Calculated properties

Task: estimate the B3LYP-D4/C-PCM result for the aqueous cleavage of the Si-O bond of Si(OSiH3)(CH3)2-OSiH3 (a cluster model of a low-k organosilicate) by H2PO4⁻ (3 further explicit waters, etchant at 1 mol/L, associative path) (remark: this method missed its lab check).
Answer: Gibbs energy rise at 25 °C (between the two points that set ωB97M-V's barrier) 92.6 kJ/mol